DFT results

In2Zr3Te6 (C2/m) by r2SCAN+rVV10 => density 6.23 g/cm³, energy above competing phases 54 meV/atom, cohesive energy 4.29 eV/atom, states at Fermi level 0.45 per eV per atom
ZrPt8 (I4/mmm) by r²SCAN => density 19.39 g/cm³, energy above competing phases -35 meV/atom, cohesive energy 6.23 eV/atom, states at Fermi level 0.93 per eV per atom
Sc₆Ga₂O (Fm-3m) by r²SCAN => density 4.21 g/cm³, energy above competing phases 47 meV/atom, cohesive energy 4.68 eV/atom, states at Fermi level 0.73 per eV per atom
Fe2Pt (Fd-3m) by r²SCAN => density 13.10 g/cm³, energy above competing phases 90 meV/atom, cohesive energy 5.17 eV/atom, states at Fermi level 0.47 per eV per atom